DFT results

Within SevenNet-0 (machine-learned potential), BeTe (P42/mnm) is found to have a lowest optical phonon at the zone centre (negative if imaginary) of 39.09 cm⁻¹.
TiWNb2Si4 (Pmm2) was studied in GGA-PBEsol, where its lowest optical phonon at the zone centre (negative if imaginary) equals 44.74 cm⁻¹.
PdRb2H2 (I4/mmm) was studied in DFT-LDA, where its lowest optical phonon at the zone centre (negative if imaginary) equals 53.73 cm⁻¹.
Within MACE-MPA-0 (machine-learned potential), Ti2NbC2N (P3m1) is found to have a lowest optical phonon at the zone centre (negative if imaginary) of 134.5 cm⁻¹.